DFT results

Task: estimate the r2SCAN result for the Σ35 (513)[11-2] symmetric tilt grain boundary in CsCl-type RuAl.
Answer: distance from the centre of the largest interstitial void to the nearest atomic nucleus 2.22 angstrom

Task: estimate the CCSD(T) with measured sublimation enthalpies result for the reaction Rh(acac)(CO)2(g) + 1/2 BH3(g) → Rh(s) + 1/2 BH2OC(CH3)(CHC(CH3)(O))(g) + 2 CHCOH(g) + 1/2 CO2(g) (acac: acetylacetonate).
Answer: enthalpy of reaction at 298 K 3.81 eV

Task: estimate the PBEsol ΔSCF on r2SCAN+rVV10 geometries result for a Cl atom (bonded to 2 In of the surface) of the adsorbed product of the step HfCl4 → HfCl3* + Cl* on bare (111) surface of cubic bixbyite In2O3 (θ = 0.56 nm⁻²) (remark: not checked against measurements; the product may have lower forms).
Answer: Cl 2p3/2 core-level shift (CLS) from the line of Cl bound to Hf in gas-phase HfCl4 -2.58 eV

Q: What does PBEsol on HSE06 geometries give for the F–P complex (FO–PSi) in quartz (silica) in P3_221 (charge +1, spin 1/2, about C1 symmetry, nucleus: P with 3 O at 1.53 to 1.55 Å, part of the defect and with the most spin) (remark: this charge is never the stable one)?
A: The Voronoi spin population of the atom is 0.534 electrons.

Q: What does harmonic transition-state theory on optB88-vdW//rev-vdW-DF2 give for the elementary step SiI* + H* → HI* + Si* on Mo3Si(110) with Si termination (remark: the same calculation in rev-vdW-DF2 missed its lab check on barriers; the path may rise further; only an estimate, as no saddle converged)?
A: The base-10 logarithm of the per-site forward rate constant in s⁻¹ at 200 °C and unit coverages is 0.3, the base-10 logarithm of the per-site forward rate constant in s⁻¹ at 300 °C and unit coverages is 2.7, the base-10 logarithm of the per-site forward rate constant in s⁻¹ at 400 °C and unit coverages is 4.4 and the log10(k_rev/s⁻¹) at 300 °C, per site at unit coverages is 6.8.

Q: What does r2SCAN with a full core hole give for an O atom (neighbours Ga at 1.86 Å (which has 4 O), Ga at 1.92 Å (5 O), Zn at 2.20 Å (5 O), In at 2.22 Å (6 O)) in InGaZnO4 (amorphous) (pristine structure from quench run 3, 1 eV line broadening, absolute energy scale set by the measured peak of ZnO) (remark: such values missed their lab check; a learned potential made the glass)?
A: The O K-edge XANES onset energy at σ = 0.25 Mb is 532.92 eV, the centre of gravity of the oxygen K-edge X-ray absorption spectrum over 528–548 eV is 538.52 eV, the E_peak (O K-edge XAS, peak 1 of 3) is 534.9 eV, the O K-edge absorption peak energy (2nd of 3 peaks) is 538.2 eV and the O K-edge XANES peak position (peak 3 of 3) is 542.7 eV.

Task: estimate the harmonic transition-state theory on rev-vdW-DF2 result for decomposition of surface-bound Ni(cyclo-CCHCHCHCH) to adsorbed Ni and adsorbed cyclo-CCHCHCHCH on nickel (111) (remark: this method missed its lab check on barriers; the saddle has no imaginary mode on a rigid slab).
Answer: log10 of the forward rate constant in s⁻¹ at 200 °C 4.2, log10 of the forward rate constant in s⁻¹ at 300 °C 5.7, log10 of the forward rate constant in s⁻¹ at 400 °C 6.7 and log10(k_rev/s⁻¹) at 300 °C, per site at unit coverages 12.3

Task: estimate the HSE06 ΔSCF on r2SCAN+rVV10 geometries result for a C atom (bonded to 2 H and 2 C; one of 2 alike) of gaseous (di-sec-butylamino)silane (SiH3(NsBu2)) (gas phase, single molecule).
Answer: C 1s XPS binding energy on the vacuum scale with single-line experimental calibration 290.28 eV and C 1s core-level shift with respect to C bound to 4 H atoms in gaseous CH4 -0.56 eV

Task: estimate the r2SCAN result for the bcc W(110) / 7 O atoms per nm² / bcc W(110) junction (listed from the bottom up, close-packed rows parallel) (remark: this method missed its lab check; an idealized interface).
Answer: W_sep at the weakest cut 3.86 J m-2

Task: estimate the r2SCAN+rVV10 result for perovskite SrTiO3 with 1 La for Sr and 1 Al for Ti in 8 formula units (one quasi-random cell, stress-free) (remark: not checked against measurements).
Answer: formation energy relative to 0.875 perovskite SrTiO3 + 0.125 perovskite LaAlO3 25.2 meV per formula unit

Q: What does scalar-relativistic PBE0 give for a pair of neutral B and Hf atoms in vacuum (lowest-energy electronic solution found, classical scattering integral over the repulsive part of the pair potential, energy as ECM) (remark: not checked against measurements)?
A: The σMT(E = 100 eV) is 2.48 Å², the σMT(E = 300 eV) is 1.45 Å², the σMT(E = 1000 eV) is 0.698 Å² and the σMT(E = 3000 eV) is 0.318 Å².

Task: estimate the HSE06 result for diffusion of interstitial P in 4H-silicon carbide in P6_3mc (path: the lowest for long-range travel within one plane, charge -1) (remark: a rival form or path lies close; not checked against measurements).
Answer: lowest principal value of the migration dipole tensor, P_saddle − ⟨P_ground⟩ with the ground state averaged over its orientations (positive when it dilates the lattice) -16.3 eV, intermediate principal value of the saddle-point elastic dipole tensor relative to the orientation-averaged ground state (positive = expansive) -5.8 eV and largest principal value of the saddle-point elastic dipole tensor relative to the orientationally averaged ground-state dipole tensor (positive for lattice expansion) 6.3 eV

Q: What does optB88-vdW//rev-vdW-DF2 give for the elementary step CH3CH2CH2CH* → CH3CH2CH2C* + H* at the Ni/Si-terminated (111) surface of NiSi (remark: not checked against measurements)?
A: The ΔE of reaction with adsorbates at infinite separation is 0.05 eV.

Q: What does optB88-vdW//rev-vdW-DF2 give for the (111) face of AlCu in C2/m (outer planes as cut: Cu/AlCu/Cu/Al2 at depths of 0.0/0.3/0.7/1.4 Å, axes: 12.1 × 4.1 × 6.9 Å) (remark: not checked against measurements)?
A: The work function is 4.65 eV.

Task: estimate the r2SCAN+rVV10 result for the etch step *AlF + *N + HF(g) + HF(g) → *AlF-F + *N-H + HF(g) (HF splitting its H-F bond over AlF and N, with a second HF as the proton's relay) on AlN(10-10) surface passivated with one fluorine atom on every top-layer aluminum and one hydrogen atom on every top-layer nitrogen (simulation cell of 0.93 nm²).
Answer: product Al-F bond length (new bond) 1.66 angstrom and product N-H bond length (new bond) 1.01 angstrom

Task: estimate the detailed balance with unit sticking on rev-vdW-DF2 result for NiCp(NO) adsorbed on Ni-terminated δ-Ni2Si(100) (axes b < a < c) (remark: this method missed its lab check on binding energies).
Answer: log10(kd/s⁻¹) for desorption at 200 °C -13.4, log10(kd/s⁻¹) for desorption at 300 °C -8.0 and log10(kd/s⁻¹) for desorption at 400 °C -4.2

Q: What does transition-state theory on r2SCAN+rVV10 (no better than guessing on published processes) give for the initial uptake of tricarbonyl(trimethylenemethane)ruthenium after the inhibitor (dimethylamino)trimethylsilane (100 Pa; a layer with a one-molecule gap in each cell wherever it stays) on H-passivated Si(100)-2×1 surface (one H per dimer atom) relative to amorphous SiO2 with 4.1 OH groups per nm² (precursor pressure at the surface 10 Pa) (remark: this method missed its lab check on sticking probabilities; first steps on ideal surfaces, not a film's selectivity; one patch of a glass that a learned potential made; the reference surface relaxed to a lower form; the slab has a lower form; this approach missed its lab check on selectivity; uptake on H-terminated Si is rough; uptake on SiO2 is rough)?
A: The uptake-rate ratio of hydrogen-passivated silicon to SiO2 at 150 °C (log10 scale) is 0.4.

Task: estimate the RPBE result for the Σ5 (430)/(100)[001] asymmetric tilt grain boundary in fluorite NiSi2 (remark: not checked against measurements).
Answer: grain boundary formation energy 0.873 J m-2

Q: What does r2SCAN+rVV10 give for a free-standing (0001) film of 6 cation layers cut from wurtzite (P63mc) ZnO (bare, faces named by its polarization as cut) (remark: not checked against measurements; the film left that phase as it relaxed, and what it became depends on the search)?
A: The excess stress per surface in the direction of the 3.23 Å cell edge (positive values tensile) is -13.20 N/m, the surface excess stress per side of the slab, at right angles to the 3.23 Å cell axis (negative if compressive) is -13.21 N/m and the per-face excess shear stress magnitude along the 3.23 Å cell vector is 0.00 N/m.

Q: What does r2SCAN on r2SCAN+rVV10 geometries give for a surface Mo atom (bonded to O and 10 Mo, and to O of the adsorbate; 1.1 Å below the adsorbate-free surface's top heavy atom; one of 4 alike) beside reacted H2O2 (split into 2 × OH (on Mo)) on Mo(110), with half a layer of O in threefold hollows (2×1) (coverage 0.89 per nm²) (remark: other products may be lower)?
A: The Bader atomic charge q(Mo) in the electronic ground state is 0.54 e, the Bader charge of Mo with the core hole (hole charge included) is 0.09 e and the max–min spread in initial-state Mo 3d5/2 chemical shifts among like atoms is 0.07 eV.

Task: estimate the HSE06 on r2SCAN geometries result for an O atom (bonded to 1 In and 3 Zn; 3.01 Å from the defect) at an O vacancy holding two H (charge +2; as one H on metal and a hydroxyl; the missing O was bonded to 2 In and 2 Zn; nearest metals Zn at 1.8 Å, Zn at 2.3 Å, In at 2.5 Å, In at 2.6 Å and Zn at 2.8 Å) in amorphous In-Zn-O with In:Zn = 1:3 (remark: such values missed their lab check; a learned potential made the glass; the sign means little, as η is near 1).
Answer: oxygen-17 quadrupolar coupling C_Q -2.21 MHz

Task: estimate the HSE06 + Boltzmann transport with a constant mean free path result for BeSiZr in P6_3/mmc (r2SCAN-relaxed structure) (remark: not checked against measurements).
Answer: orbital MR (B ⊥ I, Bλ = 100 T nm, three-axis average) 10 %, orbital MR (B ⊥ I, Bλ = 1000 T nm, three-axis average) 190 %, ordinary (orbital) longitudinal magnetoresistance averaged over three axes at a field–mean-free-path product of 100 T nm 6.7 % and ordinary (orbital) longitudinal magnetoresistance averaged over three axes at a field–mean-free-path product of 1000 T nm 68 %

Task: estimate the r2SCAN with semicore states result for an O atom (bonded to 3 In and 1 Ga at 1.86 to 2.55 Å) in amorphous In-Ga-O with In:Ga = 3:1 (defect-free quenched configuration #1) (remark: such values missed their lab check; a learned potential made the glass).
Answer: oxygen-17 quadrupolar coupling C_Q 3.45 MHz

Q: What does HSE06-D3(BJ)//r2SCAN+rVV10 give for the reaction O-H* + Hf(NMe2)4 → O-Hf(NMe2)3* + HNMe2 (first ligand exchange) on hydroxylated (-111) surface of monoclinic HfO2, bearing 2.3 terminal and 2.3 bridging OH groups per square nanometre (A = 1.31 nm² per surface cell) (remark: not checked against measurements)?
A: The energy of adsorption before reaction, with negative values for bound states is -3.15 eV, the E(separated products) − E(separated reactants) is -3.66 eV and the product-complex energy relative to the separated reactants (products adsorbed, not yet desorbed) is -3.44 eV.